ScRuRhSi in F$\bar{4}$3m, #216 by r2SCAN => real permittivity ε′ at 633 nm 8.7, imaginary dielectric function ε$_2$(633 nm) 22
TiV in P4/nmm by r2SCAN => real permittivity ε′ at 633 nm 4.8, imaginary dielectric function ε$_2$(633 nm) 18
WNiSi in Pnma, #62 by r2SCAN => real permittivity ε′ at 633 nm 8.3, imaginary dielectric function ε$_2$(633 nm) 19
La$_2$PtZn$_4$Ga$_3$ in P$\bar{4}$m2, #115 by r2SCAN => real permittivity ε′ at 633 nm -3.3, imaginary dielectric function ε$_2$(633 nm) 22